DFT results

Formula	Symmetry	Case	Method	Surface V_O formation energy [eV]
V₂AgO₆	P1̄, triclinic	element: O, face: (1 0 1)	r2SCAN+U	0.34